According to transition-state theory on optB88-vdW//r2SCAN+rVV10, HfCl4 adsorbed on a full inhibitor layer of acetylacetone (enol) (bound by Hacac + OH* → C5H7O2* + H2O; 2.8 per nm²) on wurtzite CoO(0001) with 5.7 bridging OH per nm² (a model of cobalt's native oxide) (1.40 nm² cell) (remark: not checked against measurements; this method nearly closes the oxide's gap; with estimated vibrations) has a Arrhenius activation energy of molecular desorption (250 °C) of 2.11 eV, a log10 of the rate constant of molecular desorption in s⁻¹ (150 °C) of -7.2, a log10 of the rate constant of molecular desorption in s⁻¹ (250 °C) of -2.4 and a log10 of the rate constant of molecular desorption in s⁻¹ (350 °C) of 0.9.
According to LAK on r2SCAN geometries, β-Ga₂O₃:Nb (C2/m) with [Nb] = 3.2×10²¹ cm⁻³ (8.33% of the Ga sites) (periodic array of neutral dopants, site beside 6 O, at the undoped r2SCAN lattice, site symmetry m, no spin-orbit coupling) (remark: not checked against measurements; dopant states pin the Fermi level, so the carrier count is an estimate) has a theoretical mean energy of the majority-spin Nb d level in the gap (above the valence band edge) of 3.46 eV, a theoretical bottom of the majority-spin Nb d level in the gap (above the valence band edge) of 3.32 eV, a theoretical top of the majority-spin Nb d level in the gap (above the valence band edge) of 3.56 eV, a filling of the majority-spin Nb d level in the gap of 100 % and a share on Nb of the majority-spin Nb d level in the gap of 82 %.
According to B2GP-PLYP-D3(BJ)//ωB97X-D3(BJ), the gas-phase dissociation GeMe2(tBu) → GeMe2 + tBu (remark: not checked against measurements; a structure keeps a stray imaginary mode) has a bond dissociation energy at 0 K of 1.77 eV.
At the rev-vdW-DF2 level, an adlayer of atomic Si on Ni-terminated δ-Ni2Si(100) (axes b < a < c) (1.05 nm² cell) (remark: not checked against measurements; the surface itself rearranges; at best metastable in rev-vdW-DF2) shows a mean formation energy per adsorbate (21.0 per nm², against SiH4(g) and H2(g)) of -0.16 eV.
According to ωB97X-D3(BJ), the gas-phase protolysis Cu(Me-amd) + CH3OH → Cu(CH3O) + HMe-amd (HMe-amd: N,N'-dimethylacetamidine, Me-amd: N,N'-dimethylacetamidinate) has a reaction entropy at 298 K and 1 bar of 12.7 J/(mol K) and a zero-point contribution to the reaction enthalpy of 2.2 kJ/mol.
At the transition-state theory on optB88-vdW//r2SCAN+rVV10 level, HfI4 adsorbed on a full inhibitor layer of trimethoxy(propyl)silane (bound by Si(nPr)(OMe)3 + H* → SiC5H13O2* + CH4O; 2.8 per nm²), less one molecule per cell, on non-crystalline SiO₂ with 4.1 surface OH groups per square nanometer (1.45 nm² cell) (remark: not checked against measurements; one patch of a glass that a learned potential made; the slab has a lower form; with estimated vibrations) shows a Arrhenius activation energy of molecular desorption (250 °C) of 1.46 eV, a log10 of the rate constant of molecular desorption in s⁻¹ (150 °C) of 0.6, a log10 of the rate constant of molecular desorption in s⁻¹ (250 °C) of 4.0 and a log10 of the rate constant of molecular desorption in s⁻¹ (350 °C) of 6.2.
At the r2SCAN+rVV10 level, bis(dimethylamino)dimethylsilane adsorbed on Cu₂O(100) with 5.6 bridging OH per 100 Å² (model for the native oxide on copper) (1.43 nm² cell) shows a shortest distance from the molecule's N to the surface's H of 1.83 Å and a net Bader charge of the adsorbed molecule of 0.06 e.
According to r2SCAN, Si on Al's site in α-Al2O3 (R-3c) (charge -1, atom: Si with 3 O at 1.72 Å, part of the defect) has a Bader charge of Si (ground state) of 1.75 e.
At the CCSD(T) with measured sublimation enthalpies level, the reaction 1/2 [RhCl3]2(g) + 3/4 Si2H6(g) → Rh(s) + 3/2 SiCl2(g) + 9/4 H2(g) shows a reaction enthalpy at 298 K of -2.66 eV.
According to PBEsol, O diffusion along the Σ5(310)[001] STGB in fcc Cu (remark: the same calculation in r2SCAN missed its lab check) has a segregation energy from its most stable site in bulk Cu (negative if bound) of -1.04 eV.
According to rev-vdW-DF2, the reaction Ru(PhEt)(chd)* → Ru(PhEt)* + chd* on Ru(0001) precovered with 1.3 PhEt per nm² (1.59 nm² cell, PhEt: ethylbenzene, chd: 1,3-cyclohexadiene) (remark: this method missed its lab check on clean surfaces' barriers; the path may rise further; any barrier to entering the layer is left out; only an estimate, as no saddle converged) has an energy of the transition state relative to the gas-phase reactant of -0.39 eV.
According to LAK on r2SCAN geometries, a Ga atom (neighbours O at 1.84, 1.86, 1.86 and 1.88 Å; nearest metal Zn at 2.96 Å; 2.57 Å from the defect) at interstitial H (charge 0; as H on metal; nearest metals Zn at 1.7 Å, In at 2.4 Å, Ga at 2.5 Å, Ga at 2.6 Å and In at 3.0 Å) in amorphous InGaZnO₄ cooled from the melt at 3 K/ps (remark: a learned potential made the glass; the isotropic part lacks core polarization; this form is never the stable one in HSE06) has an isotropic ⁶⁹Ga hyperfine coupling of -28.7 MHz, a principal ⁶⁹Ga hyperfine value (smallest in size) of -28.0 MHz, a principal ⁶⁹Ga hyperfine value (middle in size) of -28.9 MHz and a principal ⁶⁹Ga hyperfine value (largest in size) of -29.2 MHz.
At the a collision-limit estimate on PBE0-D3(BJ) level, the gas-phase reaction SiH2Me2 → SiHMe2 + H (remark: not checked against measurements) shows a log10 of an upper bound on the high-pressure rate constant in s⁻¹ (200 °C) of -23.8, a log10 of an upper bound on the high-pressure rate constant in s⁻¹ (300 °C) of -16.6 and a log10 of an upper bound on the high-pressure rate constant in s⁻¹ (400 °C) of -11.6.
At the r2SCAN level, an O atom (bonded to 3 In and 1 Zn at 1.97 to 2.18 Å) in amorphous In-Zn oxide (In:Zn = 2:1) (defect-free, quenched sample 1) (remark: such values missed their lab check; a learned potential made the glass) shows a quadrupole coupling C_Q of ¹⁷O of -1.39 MHz and a field-gradient asymmetry η of 0.25.
According to rev-vdW-DF2, Al(CH₃)₃ adsorbed on Mo(110) already carrying 7.1 CH₃ adsorbates per square nanometre (1.12 nm² cell) (remark: a rough estimate, and no saddle; the path's top lies elsewhere) has an energy to press the molecule through the layer, relative to the gas of 0.41 eV.
According to HSE06, O-vacancy defect near the interface of an amorphous HfO₂ film on amorphous In₂O₃ (2.0 Å into the amorphous HfO2 from interface 1) (remark: one site in one model; one charge is only metastable; a lower structure may be missing; this method missed its lab check) has a transition level above valence band of amorphous In2O3 (+2/0) of 3.18 eV.
At the LDA level, Mg-doped wurtzite GaN with 12.5% cation substitution and compensating N vacancies on 4.17% of N sites (stress-free, one quasi-random Ga42Mg6N46 cell, uniform polarization reversal through the layered hexagonal structure) (remark: not checked against measurements) shows a switching barrier of 353.4 meV per formula unit and an energy of the reversed state relative to the start, with the dopants left in place of 8.7 meV per formula unit.
According to HSE06 on r2SCAN geometries, S-doped GaAs (F-43m, 8.1×10²⁰ cm⁻³, 3.7% of As sites substituted) (periodic array of neutral dopants, at the undoped r2SCAN lattice, no spin-orbit coupling) (remark: this method missed its lab check) has a theoretical change in the band gap on doping (between the host-like band edges) of -0.216 eV.
At the transition-state theory on r2SCAN+rVV10 level, H2O adsorbed on a full inhibitor layer of butanal (bound by butanal → C4H7O* + ½ H2; 4.0 per nm²) on W(110) (clean surface) (1.48 nm² cell) (remark: this method missed its lab check on layers' densities and losses) shows a Arrhenius activation energy of molecular desorption (250 °C) of 0.71 eV, a log10 of the prefactor of molecular desorption in s⁻¹ (250 °C) of 17.2, a log10 of the rate constant of molecular desorption in s⁻¹ (150 °C) of 8.7, a log10 of the rate constant of molecular desorption in s⁻¹ (250 °C) of 10.4, a log10 of the rate constant of molecular desorption in s⁻¹ (350 °C) of 11.4 and a log10 of the rate constant of molecular desorption in s⁻¹ (450 °C) of 12.2.
According to r2SCAN+rVV10, the 180° domain wall on the (100) plane in tetragonal Pb₀.₈₃₃Ca₀.₁₆₇TiO₃ (one random arrangement of 180 sites) has a lattice constant a (of a single domain) of 3.849 Å and a lattice constant c (of a single domain) of 4.237 Å.
According to PBEsol, B27 titanium monosilicide (remark: not checked against measurements) has a ballistic conductance per area (across the (001) plane) of 0.244 ×10¹⁵ S/m², a ballistic conductance per area (across the (100) plane) of 0.246 ×10¹⁵ S/m², a ballistic conductance per area (across the (010) plane) of 0.258 ×10¹⁵ S/m², a ballistic conductance per area (across the (110) plane) of 0.253 ×10¹⁵ S/m², a ballistic conductance per area (across the (101) plane) of 0.251 ×10¹⁵ S/m² and a ballistic conductance per area (across the (011) plane) of 0.257 ×10¹⁵ S/m².
At the rev-vdW-DF2 level, the sublimation of crystalline ZnCl₂ as intact molecules (framework structure, space group I-42d, 2 formula units per primitive cell) (remark: this method missed its lab check on differences between like compounds) shows a change in zero-point energy on sublimation of -2.4 kJ/mol.
According to HSE06, an O–F defect pair (Oᵢ–Fᵢ) in 4H-silicon carbide (in its lowest form at each charge) (remark: not checked against measurements) has a relaxation volume (charge +1, Fermi level at the valence band top) of 16.4 Å³, a relaxation volume (charge +1, Fermi level at the conduction band bottom) of 16.8 Å³, a slope of the formation energy with tensile biaxial strain in the (001) plane (charge +1, Fermi level at the valence band top) of -445 meV/%, a slope of the formation energy with tensile strain under uniaxial stress along [100] (charge +1, Fermi level at the valence band top, minimum over orientations) of -204 meV/% and a slope of the formation energy with tensile strain under uniaxial stress along [100] (charge +1, Fermi level at the valence band top, maximum over orientations) of -120 meV/%.
At the B2GP-PLYP-D3(BJ)//ωB97X-D3(BJ) level, the gas-phase dissociative electron attachment e⁻ + GeCl3(acac) → GeCl2(acac)⁻ (rearranged) + Cl (acac: acetylacetonato) (remark: not checked against measurements) shows a thermochemical threshold energy at 0 K of 0.14 eV.
At the rev-vdW-DF2 level, a 6-atom Mo cluster on hydroxylated monoclinic HfO2(-111), with 2.3 terminal OH and 2.3 bridging OH per nm² (unreacted with the surface) (remark: the same calculation in r2SCAN+rVV10 missed its lab check; rests on an intact structure that is metastable against reacting with the surface; the flat form isn't level) shows an energy of the heaped or upright form less the flat-lying form of -2.22 eV.
According to RPBE, an O-vacancy center near the dielectric/semiconductor interface of HfO₂/SiO₂/s-Si₀.₇₅Ge₀.₂₅(001) (strained to Si) (2.6 Å into the amorphous SiO2 from interface 1, the upper (001) face of Si0.75Ge0.25 against SiO2, total charge 0, reaction: among the atoms of Si-Si + H2, a step that breaks H-H and forms Hf-O, Si-H and Si-H) (remark: one path at one site in one model; the reactants have a lower arrangement; not checked against measurements) has a reaction energy (final less initial state) of -2.19 eV.
According to scalar-relativistic ωB97M-V, the He–Co pair (neutral atoms, isolated) (lowest electronic state found, relative to the separate atoms) (remark: not checked against measurements) has an interaction energy (1.2 Å apart) of 3.411 eV, an interaction energy (1.3 Å apart) of 2.306 eV, an interaction energy (1.4 Å apart) of 1.673 eV, an interaction energy (1.5 Å apart) of 1.419 eV, an interaction energy (1.6 Å apart) of 1.141 eV and an interaction energy (1.8 Å apart) of 0.852 eV.
At the LDA level, Al-doped rutile TiO₂ with 2 Al replacing Ti and 1 O vacancy per 16 formula units (lowest arrangement found, (100) film at +2% biaxial strain, space group P1, the ideal rutile cell's axes) (remark: the same calculation in PBEsol on the r2SCAN+rVV10 structure missed its lab check; the rutile cell can't hold a distortion that may lower it) shows an optical permittivity along a of 6.16, an optical permittivity along b of 6.43 and an optical permittivity along c of 7.59.
At the r2SCAN+rVV10 level, 4-layer MoSe₂ with mixed R- and H-type stacking (AbA BcB CbC BcB) (sites lettered from the bottom, anions in capitals) shows a spacing between the facing atomic planes of layers 1 and 2 (from the bottom) of 3.252 Å, a spacing between the facing atomic planes of layers 2 and 3 (from the bottom) of 3.248 Å and a spacing between the facing atomic planes of layers 3 and 4 (from the bottom) of 3.255 Å.
At the binary-encounter-Bethe (BEB) theory on Hartree-Fock orbitals with an ωB97M-V threshold level, gaseous Sn(NH2)3 (name: triamidotin) (remark: not checked against measurements) shows a total electron-impact ionization cross section at 8 eV of 0.0608 Å², a total electron-impact ionization cross section at 10 eV of 0.352 Å², a total electron-impact ionization cross section at 12 eV of 0.950 Å², a total electron-impact ionization cross section at 15 eV of 2.28 Å², a total electron-impact ionization cross section at 20 eV of 4.73 Å² and a total electron-impact ionization cross section at 30 eV of 8.21 Å².
According to PBE0-D3(BJ)//ωB97X-D3(BJ), gaseous PtS2 (name: platinum disulfide) (remark: not checked against measurements) has a vertical ionization energy of 9.65 eV, a vertical electron affinity of 3.08 eV, an adiabatic electron affinity of 3.14 eV and an anion vertical detachment energy of 3.24 eV.
According to HSE06 ΔSCF on r2SCAN geometries, an In atom (with a share of the trapped electrons; neighbours O at 2.09, 2.15, 2.34 and 2.37 Å; nearest metal Zn at 3.14 Å; 1.75 Å from the defect) at an O vacancy (charge 0; the missing O was bonded to 2 In and 1 Zn; nearest metals In at 1.7 Å, In at 1.9 Å, Zn at 2.1 Å, In at 3.4 Å and In at 3.5 Å) in a-InGaZnO (In:Ga:Zn = 10:1:1) (remark: not checked against measurements; a learned potential made the glass; it may ionize in a larger cell) has a core-level In 3d binding-energy shift (relative to its element's mean in the defect-free film) of -0.92 eV.